Simulation summary

formula; symmetry; system; theory; remark; result; expt.
hexagonal WSi2; P6222; +1.5% biaxial strain in the (10-10) plane; r²SCAN; -; "c lattice constant 6.711 angstrom; mass density 9.724 g/cm³; ⟨dNN⟩ 2.590 angstrom; d_min(W–first shell) 2.600 angstrom; maximum distance from W to its first-shell neighbors 2.695 angstrom; ε⊥ (normal to the (10-10) plane) -0.693 %"; "unstrained WSi2 (CrSi2 type (C40), P6222): density = 10.12 g/cm³ (X-ray density); unstrained WSi2 (hexagonal C40, P6222): a = 4.61, c = 6.415 Å"
trigonal MoSeS; P-3m1, no. 164; +3.6% (0001) biaxial strain; PBE+D3(BJ); doubtful; static k value 14.6; -
orthorhombic NbWMoSi6; Fmm2, no. 42; -1.2% (001) biaxial strain; r²SCAN; -; "maximum distance from Nb to its first-shell neighbors 2.647 angstrom; ε⊥ (normal to the (001) plane) 0.359 %"; -
hexagonal Ni3As; P63/mmc, no. 194; -; PBEsol; -; near-Fermi-level density of states (DOS, window half-width ≈ 0.2 eV) 0.899 states/eV per atom; -